Relaxed structures from a DFT study of Te on Sb's site at the Sb core of the 30° Shockley partial in AlSb (F-43m)

They can include metastable forms and reference structures, such as a clean host or a free molecule. Learned potentials proposed many of the starting structures, and made any amorphous part.

The defect in the dipole's cell (Al288Sb287Te, charge -1), relaxed in r2SCAN:
576
Lattice="23.3494 -21.4254 1.0394 22.1577 21.4254 -0.9375 0 0 17.4789" pbc="T T T"
Sb 13.613 10.245 -0.397
Al 16.153 11.129 -0.26
Al 31.304 11.169 -0.33
Sb 18.727 6.678 -0.21
Sb 26.315 6.678 -0.177
Al 21.256 7.562 -0.174
Al 28.83 7.571 -0.237
Sb 21.232 10.238 -0.188
Sb 28.799 10.247 -0.24
Al 23.757 11.129 -0.183
Sb 16.182 13.811 -0.231
Al 18.721 14.697 -0.152
Al 26.283 14.706 -0.179
Sb 23.874 3.109 -0.091
Al 18.787 4.001 -0.138
Al 26.387 4.003 -0.117
Sb 23.764 13.804 -0.143
Sb 18.787 17.373 -0.058
Sb 26.325 17.378 -0.094
Al 16.467 0.437 0.027
Al 24.004 0.437 0.041
Al 21.326 18.281 -0.028
Sb 13.968 -0.45 0.114
Al 14.165 -3.1 0.265
Al 29.269 -3.12 0.254
Sb 31.912 -7.568 0.424
Sb 34.462 -3.912 0.418
Al 11.661 -6.799 0.468
Al 34.443 -6.618 0.526
Te 11.624 -4.079 0.454
Sb 9.128 -7.589 0.642
Al 6.674 -3.11 0.788
Al 37.022 -3.067 0.914
Sb 6.789 -0.439 0.97
Al 4.314 0.465 1.023
Sb 44.872 -0.464 1.189
Al 42.381 0.447 1.246
Sb 4.622 3.131 1.326
Sb 37.187 -0.406 1.371
Al 7.206 3.968 1.413
Sb 7.249 6.66 1.506
Al 37.576 4.079 1.619
Sb 37.621 6.742 1.657
Al 9.796 7.532 1.702
Sb 12.43 3.047 1.845
Sb 35.069 3.261 1.811
Al 32.586 7.631 1.804
Sb 32.566 10.295 1.831
Al 12.343 11.166 1.763
Sb 10.29 -0.596 1.915
Sb 14.908 6.672 1.871
Sb 30.095 6.687 1.939
Sb 17.43 10.243 1.937
Al 14.946 3.989 1.958
Al 30.158 4.009 2.004
Sb 22.526 6.671 2.018
Al 17.441 7.563 1.961
Al 25.047 7.56 2.008
Sb 25.016 10.234 1.998
Al 19.963 11.13 1.994
Al 27.533 11.126 1.955
Sb 19.982 13.807 2.034
Sb 27.525 13.796 1.992
Sb 32.738 -0.454 2.119
Sb 20.072 3.113 2.068
Sb 27.654 3.11 2.07
Al 22.594 3.997 2.081
Al 22.511 14.703 2.052
Sb 22.569 17.378 2.146
Al 25.097 18.291 2.118
Sb 25.304 -0.459 2.219
Al 20.21 0.443 2.228
Al 27.813 0.437 2.181
Sb 17.694 -0.443 2.261
Al 12.662 0.393 2.301
Sb 20.396 -18.298 2.401
Al 22.919 -17.394 2.367
Sb 22.993 -14.717 2.447
Al 22.994 -6.689 2.448
Sb 22.928 -4.016 2.372
Al 17.85 -3.111 2.382
Al 25.451 -3.131 2.38
Al 17.974 -13.806 2.507
Al 25.523 -13.827 2.461
Sb 17.98 -11.134 2.531
Sb 25.549 -11.149 2.486
Al 28.084 -10.27 2.536
Al 20.498 -10.249 2.484
Sb 20.474 -7.576 2.462
Sb 28.075 -7.59 2.502
Al 15.421 -6.691 2.533
Sb 15.337 -4.019 2.479
Sb 30.564 -4.015 2.481
Al 33.089 -3.079 2.533
Al 30.607 -6.694 2.583
Al 35.049 0.721 2.619
Sb 33.167 -11.191 2.693
Al 12.923 -10.248 2.652
Sb 12.904 -7.566 2.679
Sb 35.714 -7.56 2.743
Al 10.323 -3.053 2.748
Al 7.875 -6.733 2.864
Sb 7.881 -4.079 2.932
Al 38.263 -6.703 2.983
Sb 38.321 -4.023 3.074
Al 40.885 -3.146 3.176
Sb 3.106 -0.453 3.227
Al 8.203 0.403 3.16
Al 0.606 0.452 3.301
Sb 41.138 -0.476 3.41
Al 38.644 0.397 3.51
Sb 8.487 3.064 3.614
Sb 38.799 3.098 3.752
Sb 11.072 6.608 3.924
Al 36.361 7.629 3.851
Al 11.061 3.899 3.951
Al 33.866 4.185 4.005
Sb 33.827 6.826 3.995
Al 13.604 7.546 4.031
Sb 13.611 10.244 3.974
Al 31.307 11.145 4.042
Al 28.831 7.571 4.13
Sb 28.796 10.243 4.129
Al 16.15 11.134 4.111
Sb 16.174 13.819 4.142
Sb 16.253 3.108 4.179
Sb 31.425 3.11 4.175
Al 18.784 3.998 4.235
Al 26.384 3.998 4.248
Sb 18.723 6.674 4.161
Sb 26.318 6.673 4.189
Al 21.252 7.56 4.196
Sb 21.231 10.236 4.181
Al 23.756 11.128 4.187
Sb 23.766 13.804 4.227
Al 18.715 14.7 4.222
Al 26.287 14.703 4.197
Al 31.52 0.412 4.328
Sb 23.873 3.107 4.274
Sb 18.775 17.376 4.323
Sb 26.333 17.378 4.284
Al 21.314 18.283 4.345
Sb 21.522 -0.453 4.402
Sb 29.022 -0.462 4.409
Al 16.401 0.443 4.441
Al 24.03 0.436 4.389
Sb 24.169 -18.293 4.543
Al 21.647 -3.123 4.54
Al 19.143 -17.402 4.601
Al 26.712 -17.396 4.556
Sb 26.786 -14.717 4.647
Al 21.735 -13.827 4.638
Sb 24.262 -7.584 4.641
Al 19.205 -6.686 4.642
Sb 19.133 -4.015 4.564
Sb 26.732 -4.028 4.587
Al 29.256 -3.125 4.63
Sb 13.883 -0.46 4.558
Sb 19.215 -14.722 4.674
Al 29.331 -13.842 4.717
Sb 29.363 -11.155 4.735
Sb 21.754 -11.148 4.665
Al 24.279 -10.26 4.667
Al 16.718 -10.248 4.721
Sb 16.692 -7.578 4.704
Al 26.792 -6.703 4.672
Al 14.087 -3.119 4.679
Sb 14.204 -11.134 4.806
Sb 31.916 -7.564 4.793
Sb 34.479 -3.91 4.782
Al 31.902 -10.262 4.852
Al 11.619 -6.685 4.88
Al 34.449 -6.617 4.892
Sb 11.59 -4.003 4.891
Sb 9.129 -7.616 5.023
Al 6.696 -3.142 5.17
Al 35.105 0.721 5.233
Al 37.061 -3.101 5.262
Sb 6.912 -0.468 5.342
Al 4.409 0.455 5.411
Sb 44.827 -0.46 5.565
Al 42.326 0.447 5.642
Sb 37.415 -0.473 5.719
Sb 4.631 3.129 5.698
Al 7.196 3.999 5.777
Sb 7.247 6.682 5.875
Al 37.601 4.084 5.95
Sb 37.627 6.746 6.01
Sb 35.111 3.238 6.133
Al 9.796 7.54 6.072
Al 12.343 11.169 6.133
Sb 12.391 3.038 6.224
Sb 14.896 6.656 6.244
Al 32.578 7.632 6.209
Sb 32.565 10.29 6.218
Al 14.935 3.969 6.332
Al 30.147 4.009 6.341
Sb 30.087 6.685 6.308
Al 17.434 7.553 6.331
Sb 17.425 10.234 6.304
Al 27.53 11.116 6.327
Sb 20.084 3.114 6.434
Sb 27.644 3.108 6.438
Al 22.603 3.999 6.45
Sb 22.529 6.672 6.386
Al 25.049 7.558 6.375
Sb 25.013 10.23 6.368
Al 19.96 11.122 6.363
Sb 19.981 13.8 6.4
Sb 27.517 13.785 6.37
Al 22.509 14.698 6.42
Sb 32.955 -0.393 6.473
Sb 22.566 17.374 6.51
Al 25.09 18.289 6.489
Sb 17.767 -0.456 6.584
Sb 25.274 -0.465 6.599
Al 20.263 0.445 6.572
Al 27.771 0.434 6.577
Al 22.912 -17.395 6.738
Sb 22.922 -4.019 6.738
Al 17.879 -3.125 6.749
Al 25.444 -3.135 6.749
Sb 20.384 -18.297 6.774
Sb 22.989 -14.716 6.817
Al 25.52 -13.824 6.83
Sb 20.47 -7.576 6.829
Al 22.99 -6.691 6.817
Sb 15.382 -4.04 6.828
Sb 30.588 -3.992 6.845
Al 12.643 0.41 6.795
Al 17.978 -13.803 6.869
Sb 17.979 -11.133 6.896
Sb 25.55 -11.145 6.856
Al 28.087 -10.264 6.91
Al 20.496 -10.249 6.851
Sb 28.083 -7.581 6.873
Al 15.428 -6.708 6.896
Al 33.119 -3.043 6.89
Al 12.935 -10.29 7.005
Sb 12.928 -7.632 6.995
Al 30.618 -6.677 6.951
Sb 33.167 -11.186 7.064
Sb 35.71 -7.557 7.116
Al 7.869 -6.753 7.234
Al 10.375 -3.255 7.197
Sb 7.867 -4.098 7.334
Al 38.257 -6.698 7.363
Sb 38.302 -4.016 7.47
Al 40.862 -3.134 7.555
Sb 3.102 -0.453 7.564
Al 0.61 0.457 7.638
Al 7.997 0.463 7.631
Sb 41.043 -0.455 7.817
Sb 10.377 -0.66 7.875
Al 38.54 0.479 7.962
Sb 8.457 3.101 7.988
Sb 38.778 3.155 8.135
Al 36.366 7.601 8.219
Al 11.054 3.91 8.338
Al 33.863 4.056 8.349
Sb 11.065 6.615 8.297
Sb 13.61 10.244 8.343
Sb 33.852 6.726 8.354
Al 13.602 7.547 8.402
Al 31.294 11.146 8.413
Sb 16.277 3.109 8.543
Sb 31.387 3.133 8.535
Sb 18.73 6.682 8.529
Al 28.825 7.557 8.503
Sb 28.791 10.229 8.5
Al 16.151 11.127 8.479
Sb 16.179 13.81 8.508
Al 31.601 0.469 8.616
Sb 23.876 3.106 8.646
Al 18.8 4.008 8.599
Al 26.387 3.998 8.621
Sb 26.312 6.671 8.561
Al 21.259 7.563 8.564
Sb 21.23 10.238 8.551
Al 23.755 11.127 8.558
Sb 23.757 13.801 8.599
Al 18.718 14.696 8.586
Al 26.276 14.697 8.569
Sb 29.093 -0.453 8.745
Sb 18.782 17.372 8.68
Sb 26.307 17.37 8.659
Al 21.32 18.281 8.71
Sb 21.516 -0.455 8.78
Al 24.018 0.434 8.771
Al 16.568 0.45 8.774
Sb 24.17 -18.291 8.91
Al 26.712 -17.394 8.927
Sb 19.147 -4.021 8.939
Al 21.656 -3.126 8.914
Sb 14.112 -0.491 8.859
Al 19.141 -17.393 8.977
Sb 19.21 -14.713 9.045
Sb 26.785 -14.716 9.014
Al 21.732 -13.822 9.008
Sb 21.753 -11.144 9.035
Al 24.279 -10.256 9.037
Sb 24.264 -7.579 9.01
Al 19.204 -6.693 9.013
Al 26.795 -6.697 9.041
Sb 26.738 -4.02 8.954
Al 14.139 -3.17 9.025
Al 29.266 -3.121 8.993
Al 29.331 -13.847 9.097
Sb 29.361 -11.158 9.109
Al 16.714 -10.262 9.091
Sb 16.693 -7.592 9.074
Sb 14.202 -11.161 9.177
Al 31.9 -10.262 9.224
Sb 31.911 -7.564 9.165
Al 11.686 -6.861 9.227
Sb 11.709 -4.236 9.243
Sb 34.461 -3.91 9.157
Al 34.442 -6.616 9.265
Sb 9.137 -7.626 9.391
Al 6.656 -3.134 9.543
Al 37.022 -3.065 9.651
Sb 6.716 -0.452 9.765
Al 4.258 0.475 9.811
Sb 44.857 -0.463 9.908
Al 42.37 0.45 9.973
Sb 37.187 -0.404 10.107
Sb 4.609 3.136 10.079
Al 7.189 3.98 10.182
Sb 7.242 6.668 10.258
Al 37.575 4.082 10.359
Sb 37.617 6.745 10.398
Al 9.791 7.536 10.451
Al 32.584 7.617 10.544
Al 12.342 11.167 10.503
Sb 12.441 3.063 10.576
Sb 35.067 3.26 10.55
Sb 14.912 6.676 10.61
Sb 32.569 10.274 10.569
Al 14.968 3.995 10.695
Al 30.156 4.001 10.745
Sb 30.092 6.677 10.679
Al 17.446 7.566 10.7
Al 25.05 7.561 10.747
Sb 17.429 10.244 10.677
Sb 25.016 10.233 10.738
Al 19.962 11.129 10.734
Al 27.533 11.121 10.693
Sb 27.527 13.791 10.733
Sb 20.086 3.116 10.804
Sb 27.651 3.106 10.81
Al 22.604 4.002 10.819
Sb 22.531 6.675 10.756
Sb 19.975 13.806 10.774
Al 22.503 14.699 10.794
Sb 10.441 -0.681 10.856
Sb 32.736 -0.453 10.86
Al 27.811 0.433 10.922
Sb 22.554 17.373 10.888
Al 25.077 18.285 10.868
Sb 17.789 -0.456 10.985
Sb 25.302 -0.461 10.96
Al 12.839 0.434 10.996
Al 20.276 0.448 10.961
Sb 20.391 -18.296 11.139
Al 22.914 -17.391 11.107
Sb 22.929 -4.016 11.113
Al 17.895 -3.127 11.122
Al 25.45 -3.132 11.12
Sb 22.989 -14.714 11.185
Al 17.972 -13.806 11.246
Al 25.519 -13.825 11.2
Sb 25.545 -11.147 11.226
Al 20.495 -10.249 11.223
Sb 20.472 -7.576 11.201
Sb 28.072 -7.589 11.244
Al 22.992 -6.689 11.188
Sb 15.403 -4.047 11.205
Sb 30.561 -4.014 11.221
Sb 17.977 -11.135 11.271
Al 28.082 -10.27 11.282
Al 15.436 -6.717 11.268
Al 30.604 -6.692 11.324
Al 33.087 -3.078 11.273
Sb 33.165 -11.188 11.435
Al 12.948 -10.325 11.391
Sb 12.952 -7.678 11.4
Al 10.424 -3.304 11.391
Al 35.049 0.721 11.359
Sb 35.713 -7.559 11.482
Al 7.878 -6.737 11.591
Al 38.262 -6.703 11.722
Sb 7.893 -4.078 11.681
Sb 38.319 -4.023 11.812
Al 40.881 -3.145 11.914
Al 8.159 0.387 11.917
Sb 3.019 -0.458 11.97
Al 0.543 0.46 12.035
Sb 41.135 -0.474 12.145
Al 38.642 0.399 12.248
Sb 8.512 3.043 12.351
Sb 38.796 3.101 12.493
Al 36.365 7.617 12.606
Al 11.088 3.892 12.709
Al 33.866 4.182 12.747
Sb 11.076 6.603 12.662
Sb 33.827 6.822 12.738
Sb 13.611 10.245 12.713
Al 13.607 7.547 12.771
Al 31.306 11.137 12.774
Sb 16.276 3.115 12.915
Sb 31.424 3.108 12.917
Sb 18.732 6.681 12.899
Sb 26.318 6.672 12.93
Al 21.259 7.564 12.935
Al 28.831 7.567 12.869
Sb 21.234 10.239 12.92
Sb 28.796 10.238 12.867
Al 16.15 11.135 12.851
Al 23.758 11.13 12.927
Sb 16.171 13.819 12.882
Al 26.285 14.704 12.932
Sb 23.874 3.108 13.015
Al 18.8 4.007 12.97
Al 26.385 3.998 12.989
Sb 23.765 13.805 12.966
Al 18.712 14.699 12.963
Sb 26.338 17.376 13.02
Al 16.507 0.449 13.137
Al 24.038 0.437 13.138
Al 31.518 0.411 13.07
Sb 18.767 17.375 13.063
Al 21.304 18.282 13.087
Sb 14.03 -0.466 13.225
Sb 21.534 -0.452 13.16
Sb 29.018 -0.462 13.152
Sb 24.156 -18.29 13.286
Al 19.139 -17.4 13.342
Al 26.7 -17.389 13.308
Sb 19.148 -4.017 13.319
Sb 26.729 -4.026 13.329
Al 21.659 -3.123 13.289
Sb 19.211 -14.719 13.415
Sb 26.779 -14.712 13.388
Al 21.731 -13.824 13.379
Sb 21.75 -11.146 13.406
Al 24.276 -10.258 13.408
Sb 24.259 -7.582 13.383
Al 19.212 -6.688 13.388
Al 26.789 -6.701 13.414
Al 14.126 -3.137 13.365
Al 29.255 -3.125 13.372
Al 29.329 -13.85 13.475
Sb 29.362 -11.16 13.48
Al 16.72 -10.254 13.468
Sb 16.7 -7.585 13.451
Sb 31.915 -7.565 13.533
Sb 34.478 -3.91 13.522
Sb 14.211 -11.15 13.573
Al 31.901 -10.263 13.596
Al 11.666 -6.789 13.566
Al 34.448 -6.618 13.632
Sb 11.675 -4.143 13.575
Sb 9.141 -7.626 13.748
Al 6.692 -3.113 13.9
Al 37.061 -3.101 14.002
Al 35.108 0.72 13.975
Sb 6.793 -0.44 14.082
Al 4.316 0.464 14.133
Sb 44.802 -0.461 14.313
Al 42.309 0.447 14.385
Sb 4.626 3.128 14.437
Sb 37.419 -0.474 14.46
Al 7.217 3.942 14.54
Sb 7.254 6.642 14.618
Al 37.602 4.082 14.698
Sb 37.628 6.745 14.767
Al 9.797 7.527 14.814
Sb 10.294 -0.603 14.949
Sb 35.112 3.237 14.875
Al 12.341 11.166 14.873
Sb 12.438 3.046 14.956
Sb 14.91 6.671 14.98
Sb 30.088 6.688 15.05
Al 32.579 7.635 14.95
Sb 17.43 10.242 15.044
Sb 32.566 10.295 14.956
Al 14.955 3.988 15.066
Al 30.147 4.011 15.083
Sb 22.532 6.675 15.126
Al 17.443 7.563 15.069
Al 25.052 7.562 15.115
Sb 25.019 10.236 15.107
Al 19.964 11.127 15.103
Al 27.537 11.126 15.062
Sb 19.982 13.802 15.14
Sb 27.53 13.797 15.101
Sb 32.956 -0.393 15.214
Sb 20.083 3.117 15.176
Sb 27.644 3.11 15.181
Al 22.603 4.001 15.191
Al 22.509 14.699 15.159
Sb 22.565 17.374 15.248
Al 25.089 18.288 15.221
Sb 17.758 -0.449 15.345
Al 20.257 0.447 15.326
Al 27.77 0.436 15.323
Sb 25.271 -0.463 15.351
Al 12.677 0.386 15.365
Sb 20.377 -18.298 15.514
Al 22.903 -17.392 15.481
Sb 22.924 -4.017 15.49
Al 17.88 -3.117 15.494
Al 25.444 -3.132 15.495
Sb 22.986 -14.714 15.557
Al 17.979 -13.803 15.615
Al 25.517 -13.821 15.573
Sb 17.98 -11.132 15.645
Sb 25.549 -11.143 15.596
Al 20.497 -10.248 15.597
Sb 20.471 -7.575 15.578
Sb 28.083 -7.58 15.613
Al 15.438 -6.703 15.639
Al 22.991 -6.69 15.562
Sb 15.374 -4.033 15.559
Sb 30.588 -3.992 15.585
Al 33.119 -3.044 15.631
Al 28.086 -10.263 15.651
Al 30.618 -6.677 15.692
Al 10.354 -3.114 15.666
Sb 33.167 -11.195 15.802
Al 12.935 -10.285 15.767
Sb 12.933 -7.617 15.751
Sb 35.709 -7.559 15.855
Al 7.88 -6.727 15.944
Al 38.255 -6.699 16.104
Sb 7.903 -4.071 16.058
Sb 38.301 -4.017 16.211
Al 40.861 -3.135 16.298
Sb 3.07 -0.456 16.306
Al 8.23 0.36 16.312
Al 0.59 0.458 16.384
Sb 41.045 -0.458 16.569
Al 38.543 0.474 16.707
Sb 8.508 3.035 16.734
Sb 38.781 3.149 16.878
Sb 11.076 6.605 17.032
Al 36.363 7.615 16.971
Al 11.075 3.895 17.072
Al 33.864 4.06 17.089
Sb 33.852 6.733 17.096
Al 13.606 7.548 17.139
Sb 16.262 3.106 17.286
Sb 31.389 3.136 17.275
Al 31.603 0.472 17.356
Sb 21.495 -0.451 17.54
Sb 29.097 -0.452 17.485
Sb 24.168 -18.29 17.647
Al 19.142 -17.395 17.72
Al 26.712 -17.393 17.664
Sb 19.13 -4.012 17.692
Sb 26.741 -4.019 17.695
Al 21.645 -3.121 17.66
Sb 19.213 -14.716 17.788
Sb 26.786 -14.715 17.752
Al 29.336 -13.856 17.828
Al 21.733 -13.823 17.751
Sb 29.364 -11.165 17.843
Sb 21.756 -11.146 17.776
Al 16.712 -10.253 17.838
Al 24.281 -10.256 17.778
Sb 16.687 -7.579 17.826
Sb 24.267 -7.58 17.751
Al 19.202 -6.685 17.76
Al 26.796 -6.696 17.781
Sb 14.196 -11.139 17.941
Al 31.901 -10.266 17.961
